{"formula": "gas-phase ligand exchange Rh(Me-amd)(CO)2 + Zn(C2H5)2 → Rh(C2H5)(CO)2 + Zn(Me-amd)(C2H5)", "case": "Me-amd: N,N'-dimethylacetamidinate", "xc": "transition-state theory with Eckart tunneling on PW6B95-D3(BJ)//ωB97X-D3(BJ)", "remark": "not checked against measurements; overstated, as the saddle lies below the reactants", "log10 of the rate constant in cm³ molecule⁻¹ s⁻¹ (100 °C, high-pressure limit)": -16.9, "log10 of the rate constant in cm³ molecule⁻¹ s⁻¹ (200 °C, high-pressure limit)": -16.8, "log10 of the rate constant in cm³ molecule⁻¹ s⁻¹ (300 °C, high-pressure limit)": -16.7, "log10 of the rate constant in cm³ molecule⁻¹ s⁻¹ (400 °C, high-pressure limit)": -16.6}
{"formula": "vapor-phase conversion of ReF₆ and SiH(CH₃)₃ into ReHF₅ and SiF(CH₃)₃ by exchange of ligands", "xc": "transition-state theory with Eckart tunneling on ωB97M-V//ωB97X-D3(BJ)", "remark": "not checked against measurements; part of the path wasn't followed, so the barrier may be higher; strong spin-orbit coupling is left out", "log10 of the rate constant in cm³ molecule⁻¹ s⁻¹ (100 °C, high-pressure limit)": -20.0, "log10 of the rate constant in cm³ molecule⁻¹ s⁻¹ (200 °C, high-pressure limit)": -18.9, "log10 of the rate constant in cm³ molecule⁻¹ s⁻¹ (300 °C, high-pressure limit)": -18.1, "log10 of the rate constant in cm³ molecule⁻¹ s⁻¹ (400 °C, high-pressure limit)": -17.6}